DFT results

crystal; case; functional; remark; result
Mn at the coincidence interface of Rh(111) with Ti-terminated TiN(111); one solute atom per 1.00 nm², matched at 16:13 surface cells, rotated by 13.9°, TiN strained by -0.4% and -0.4%; DFT-PBEsol; "not checked against measurements; an idealized interface, with no sites tried inside the TiN"; segregation energy from a substitutional site in bulk Rh (negative if bound) (most stable site) 0.04 eV
Cl at the Σ3 (112)[1-10] symmetric tilt grain boundary in fcc Rh; substituting for Rh 3.6 Å from the boundary plane, one solute atom per 0.71 nm²; DFT-r2SCAN; this method missed its lab check; segregation energy from a substitutional site in bulk Rh (negative if bound) -0.19 eV